Within DFT (PBEsol), Li [Cmcm, orthorhombic] is found to have an electronic density of states near the Fermi level (within about 0.4 eV) of 0.469 states/eV per atom.

Within DFT (PBEsol), In<sub>Ag</sub> in γ-CuTi-type AgTi (doped with 25% indium) is found to have an electronic density of states near the Fermi level (within about 0.4 eV) of 0.663 states/eV per atom.

Se<sub>As</sub> in Hg<sub>2</sub>AsI [R3m, rhombohedral] (doped with 25% selenium) was studied in DFT (PBEsol), where its electronic density of states near the Fermi level (within about 0.4 eV) equals 0.202 states/eV per atom.

Within DFT (PBEsol), Mn<sub>W</sub> (site 1 of 2) in Mo<sub>2</sub>W<sub>2</sub>TaC<sub>5</sub> [P3m1, trigonal] (doped with 16.7% manganese) is found to have an electronic density of states near the Fermi level (within about 0.4 eV) of 0.278 states/eV per atom.

Al [Fm-3m, cubic] was studied in AM05 (remark: doubtful), where its electronic density of states near the Fermi level (within about 0.4 eV) equals 0.425 states/eV per atom.

Ga<sub>In</sub> in InTaSe<sub>2</sub> [P-6m2, hexagonal] (doped with 11.1% gallium) was studied in DFT (PBE), where its electronic density of states near the Fermi level (within about 0.4 eV) equals 0.451 states/eV per atom.

Within GFN1-xTB (tight binding), a 2D sheet of WNbS<sub>4</sub> is found to have an electronic density of states near the Fermi level (within about 0.4 eV) of 0.566 states/eV per atom and an average in-plane Young's modulus of the sheet of 72.18 N/m.

Pb<sub>Sn</sub> (site 3 of 6) in Sn<sub>2</sub>CuAu [P3m1, trigonal] (doped with 16.7% lead) was studied in PBE+D3, where its electronic density of states near the Fermi level (within about 0.4 eV) equals 0.339 states/eV per atom.

Vac<sub>Sb</sub> (q = 0) in InGaSbBi [R3m, rhombohedral] (calculated in a cell of 28 atoms) was studied in PW91, where its electronic density of states near the Fermi level (within about 0.4 eV) equals 0.312 states/eV per atom.

Ag<sub>Pt</sub> in L11 CuPt (doped with 25% silver) was studied in revPBE, where its electronic density of states near the Fermi level (within about 0.4 eV) equals 0.462 states/eV per atom.

Within DFT (PBEsol), Al<sub>Ge</sub> in NiPdGeSi [Pmn2<sub>1</sub>, orthorhombic] (1/8 substitution) is found to have an electronic density of states near the Fermi level (within about 0.4 eV) of 0.284 states/eV per atom.

A neutral Ru vacancy in RuCuAl4 [R-3m] (24-atom cell) was studied in DFT (PBE), where its electronic density of states near the Fermi level (within about 0.4 eV) equals 0.391 states/eV per atom.

Within DFT (PBE), a 2D sheet of ordered TaSe<sub>1.25</sub>S<sub>0.75</sub> is found to have an electronic density of states near the Fermi level (within about 0.4 eV) of 0.580 states/eV per atom.

Within DFT (PBEsol), Bi substituting for Sn in Au2In3Sn [R3m] (1 in 4) is found to have an electronic density of states near the Fermi level (within about 0.4 eV) of 0.355 states/eV per atom.

Ir<sub>Ni</sub> (q = 0) (next to 4 Ge and 2 Si) in IrNi<sub>3</sub>Ge<sub>2</sub>Si<sub>2</sub> [I4mm, tetragonal] (calculated in a cell of 32 atoms) was studied in r2SCAN meta-GGA, where its electronic density of states near the Fermi level (within about 0.4 eV) equals 0.235 states/eV per atom.

Within MS2, hP12-WB2 [P63/mmc] is found to have an electronic density of states near the Fermi level (within about 0.4 eV) of 0.280 states/eV per atom.